## FeSeO (P2$_1$/c), at 5 GPa
PBEsol+DMFT results
largest instantaneous d-shell magnetic moment: 1.336 μ_B